Calculations on Cu2MgV2O8 (P-1) with r²SCAN+U yield an enthalpy of formation of -2.0 eV atom⁻¹. Calculations on FeSi-type osmium monosilicide with HSE06, on the structure from r²SCAN yield an ε∞ (HSE06) of 17.07. With r²SCAN+rVV10, we obtain for TaW(010) surface (Cmmm) an E_surf of 3.3 J/m². With HSE06 with spin-orbit coupling where it matters, at 300 K, we obtain for BaYAgTe3 (Cmcm) a hole density-of-states effective mass (HSE06) of 0.36 m0 and an electron density-of-states effective mass (HSE06) of 0.62 m0. With r2SCAN meta-GGA, we obtain for TlTiSbO6 (P312) a bulk modulus of 153 GPa. Calculations on WMo2MnB4 (Amm2) with r2SCAN meta-GGA yield a shear modulus G of 194 GPa and an elastic modulus (E) of 476 GPa. Calculations on tetragonal zirconium trialuminide with r2SCAN meta-GGA yield a bulk modulus of 110 GPa. Calculations on Gd3CuO6 (P-1) (temperature: 300) with HSE06 hybrid DFT (remark: without scattering by spins) yield a HSE06 BTE lattice thermal conductivity κL in the best-conducting direction at 300 K of 3.84 W m⁻¹ K⁻¹, a direction-averaged LTC in the isotopically pure limit at 300 K (phonon BTE at the HSE06 level) of 3.54 W m⁻¹ K⁻¹, a κL along a at 300 K (HSE06, BTE) of 3.77 W m⁻¹ K⁻¹, a b-axis lattice thermal conductivity at 300 K (HSE06, phonon BTE) of 3.80 W m⁻¹ K⁻¹ and a κL,c (300 K, BTE, HSE06) of 2.98 W m⁻¹ K⁻¹.